Calculated properties

Task: estimate the r2SCAN+rVV10 result for YICl2 [Cmcm].
Answer: shear modulus 15 GPa and Young's modulus 38 GPa

Task: estimate the DFT-r2SCAN result for Na4PtO5 [I4/m, tetragonal].
Answer: shear modulus 41 GPa and Young's modulus 98 GPa

Task: estimate the DFT-r2SCAN result for Zn2Ga2S5 [P2_1, monoclinic].
Answer: shear modulus 30 GPa and Young's modulus 75 GPa

Q: What does DFT-r2SCAN give for MgRu4Os2Al2Si7 [P-1, triclinic]?
A: The shear modulus is 123 GPa and the Young's modulus is 307 GPa.

Task: estimate the DFT-r2SCAN result for hafnium nitride [P6_3/mmc, hexagonal].
Answer: shear modulus 172 GPa and Young's modulus 429 GPa
When HfN (Fm-3m) is measured, the Young's modulus is 420 GPa (ceramic, 298 K, 5% porosity). When HfN (cubic, Fm-3m) is measured, the shear modulus is 202 GPa.

Q: What does DFT-r2SCAN give for Zr2AsO2 [P-3m1, trigonal]?
A: The shear modulus is 53 GPa and the Young's modulus is 144 GPa.

Task: estimate the DFT-r2SCAN result for Pd3B [Pnma, orthorhombic].
Answer: shear modulus 56 GPa and Young's modulus 153 GPa

Task: estimate the DFT-PBEsol result for CsSc13Ti6Se10S22 [P2/m, monoclinic].
Answer: shear modulus 13 GPa and Young's modulus 32 GPa

Task: estimate the r2SCAN+rVV10 result for CsRbSn2I6 [Pmc2_1, orthorhombic].
Answer: shear modulus 7 GPa and Young's modulus 17 GPa

Q: What does DFT-r2SCAN give for Y2Co14B [P42/mnm]?
A: The shear modulus is 66 GPa and the Young's modulus is 172 GPa.

Q: What does DFT-r2SCAN give for Hf2Os4AlSb [P4/mmm, tetragonal]?
A: The shear modulus is 132 GPa and the Young's modulus is 335 GPa.

Task: estimate the DFT-r2SCAN result for LuScPd2 [Fm-3m, cubic].
Answer: shear modulus 36 GPa and Young's modulus 97 GPa

Q: What does DFT-r2SCAN give for Ni6Zn3Al2Ge3 [Ia-3]?
A: The shear modulus is 72 GPa and the Young's modulus is 187 GPa.

Task: estimate the DFT-r2SCAN result for Ba2GaSbO6 [Fm-3m, cubic].
Answer: shear modulus 90 GPa and Young's modulus 227 GPa

Task: estimate the r2SCAN+rVV10 result for Ba2Cd2As2S [R-3m, rhombohedral].
Answer: shear modulus 29 GPa and Young's modulus 73 GPa

Task: estimate the DFT-r2SCAN result for Cd3SiAs2S2 [P-4m2].
Answer: shear modulus 23 GPa and Young's modulus 61 GPa

Q: What does DFT-r2SCAN give for LaNiZn [P-62m]?
A: The shear modulus is 23 GPa and the Young's modulus is 63 GPa.

Task: estimate the DFT-r2SCAN result for L10 titanium aluminide.
Answer: shear modulus 76 GPa and Young's modulus 187 GPa
Experimentally, TiAl (L1_0, P4/mmm) has a Young's modulus of 173 GPa (298 K). Experimentally, TiAl (γ, P4/mmm) has a shear modulus of 70.1 GPa.

Q: What does r2SCAN+U give for SrCa3Mn8O16 [P2_1/m, monoclinic]?
A: The shear modulus is 74 GPa and the Young's modulus is 183 GPa.

Task: estimate the DFT-r2SCAN result for NaSr2Ru2Si2 [I4/mmm, tetragonal].
Answer: shear modulus 26 GPa and Young's modulus 62 GPa

Task: estimate the DFT-r2SCAN result for Li5AlF8 [Pmc2_1, orthorhombic].
Answer: shear modulus 30 GPa and Young's modulus 76 GPa

Task: estimate the r2SCAN+U result for TiWO5 [Pnma, orthorhombic].
Answer: shear modulus 39 GPa and Young's modulus 102 GPa

Task: estimate the r2SCAN+rVV10 result for PdHf2Te2 [I4/mmm].
Answer: shear modulus 27 GPa and Young's modulus 69 GPa

Task: estimate the DFT-r2SCAN result for Li4BiInO6 [P2/c, monoclinic].
Answer: shear modulus 58 GPa and Young's modulus 145 GPa